Simulation summary

| Crystal | Space group | Theory | Result |
|---|---|---|---|
| hexagonal FeOs2Be3 | P63/mmc, hexagonal | r²SCAN | E_f -0.15 eV per atom |
| tetragonal BaSr4Co2N4 | P4/ncc, tetragonal | r²SCAN | E_hull 0.0 meV atom⁻¹; cohesive energy 4.11 eV per atom; density 4.58 g/cm³ |
| Rb2BaOsO6 | R-3 | r²SCAN | Bader partial charge averaged over Rb sites 0.88 e; Bader partial charge averaged over Ba sites 1.62 e; Bader partial charge averaged over Os sites 3.02 e; Bader partial charge averaged over O sites -1.07 e |
| SrBi5O9 | P1 | r²SCAN+rVV10 | DOS(EF) 0.047 per eV per atom |
| monoclinic NiCoMnS3 | P21/m, monoclinic | r²SCAN+rVV10 | C46 18.4 GPa |
| tetragonal BaYMn2O5 | P4/nmm, tetragonal | r²SCAN+U | partial DOS of Ba 5d states at EF per eV and Ba atom 0.001; partial DOS of Y 4d states at EF per eV and Y atom 0.006; partial DOS of Mn 3d states at EF per eV and Mn atom 0.17; partial DOS of O 2p states at EF per eV and O atom 0.046 |
| Sr2MgPd4Al3 | P-4m2 | r²SCAN | shear modulus μ 24.0 GPa; modulus of elasticity in tension 65.4 GPa; Poisson ratio (ν) 0.36; density 5.71 g/cm³; modulus of hydrostatic compression 78.6 GPa; universal anisotropy 0.44 |
| tetragonal CaScTiPt2 | I-4m2, tetragonal | r²SCAN | ħω_p 2.94 eV; RMS Fermi velocity 2.78 ×10⁵ m/s; ρ0 × λ 17.2 ×10⁻¹⁶ Ω m²; ħω_p,min 2.91 eV; maximum plasma energy ħω_p 2.95 eV; resistivity scaling figure of merit ρλ for the best axis 16.8 ×10⁻¹⁶ Ω m² |
| tetragonal CaZr4Pd5 | P4/mmm, tetragonal | r²SCAN | partial DOS of Ca 3d states at EF per eV and Ca atom 0.35; partial DOS of Zr 4d states at EF per eV and Zr atom 1.22; partial DOS of Pd 4d states at EF per eV and Pd atom 0.24 |
| tetragonal Sn5SbSe4 | I4/m, tetragonal | r²SCAN+rVV10 | E_f -0.33 eV per atom |
| orthorhombic TiCu2 | Cmcm, orthorhombic | r²SCAN | resistivity–mean free path product along the worst axis 49.1 ×10⁻¹⁶ Ω m² |
| CaCrNiP2 | I-4m2 | r²SCAN | real part of the dielectric function at 633 nm 5.1; imaginary permittivity ε″ at 633 nm 15 |